Calculated properties

We ran r2SCAN+rVV10 with HSE06 band edges on a C vacancy in C4H6N8S2 in P21/c, #14 (4e Wyckoff site, (x, y, z) = (0.4, 0.07, 0.14)) and found that its emission linewidth at 300 K for hole capture by the -1 charge state is 0.67 eV.

We ran r2SCAN+rVV10 with HSE06 band edges on antisite Hg on the S sublattice in cinnabar (mercury sulfide) (remark: further charges may be stable) and found that its PL FWHM (300 K, electron capture, initial charge +2) is 0.38 eV.

We ran r2SCAN with HSE06 band edges on F replacing O in β-silver metavanadate in Cm, #8 (Wyckoff position 2a (0.29, 0, 0.62)) (remark: further charges may be stable) and found that its emission linewidth at 300 K for hole capture by the 0 charge state is 0.51 eV.

We ran r2SCAN with HSE06 band edges on O on F's site in CsSbF6 in R-3 and found that its emission linewidth at 300 K for hole capture by the -1 charge state is 0.77 eV.

When Zr replacing La in SrLaAgSe2S in Cmcm, #63 is calculated with r2SCAN+rVV10 with HSE06 band edges (remark: further charges may be stable), the emission linewidth at 300 K for hole capture by the 0 charge state is 0.34 eV.

We ran r2SCAN+rVV10 with HSE06 band edges on Re replacing Mo in MoTe2 (molybdenum ditelluride) in P-6m2, #187 (2h position, fractional coordinates 1/3, 2/3, 0.32) and found that its emission linewidth at 300 K for hole capture by the 0 charge state is 0.27 eV.

When Eu on Tl's site in TlAlSiO4 in Pnma is calculated with r2SCAN with HSE06 band edges (remark: further charges may be stable), the PL FWHM (300 K, electron capture, initial charge +2) is 0.56 eV.

When N replacing S in Ba3ThSe5S2 in Imm2, #44 is calculated with r2SCAN+rVV10 with HSE06 band edges, the PL FWHM (300 K, electron capture, initial charge 0) is 0.50 eV.

When a K vacancy in benitoite-type KMgP3O9 is calculated with r2SCAN with HSE06 band edges (remark: further charges may be stable), the PL FWHM (300 K, electron capture, initial charge 0) is 0.88 eV.

When N replacing O in GeAt4O12 in P-1, #2 (Wyckoff site 2i, x = 0.19, y = 0.04, z = 0.19) is calculated with r2SCAN with HSE06 band edges (remark: further charges may be stable), the PL FWHM (300 K, electron capture, initial charge 0) is 0.64 eV.

When Tm replacing Mg in MgAl2O4 (magnesium aluminate) in Cmcm, #63 is calculated with r2SCAN with HSE06 band edges (remark: further charges may be stable), the emission linewidth at 300 K for hole capture by the 0 charge state is 0.79 eV.

When O vacancy in clinoenstatite (MgSiO3) in P21/c (site 4e at 0.39 0.22 0.51) is calculated with DD-RSH-CAM (remark: further charges may be stable), the emission linewidth at 300 K for hole capture by the -1 charge state is 0.92 eV.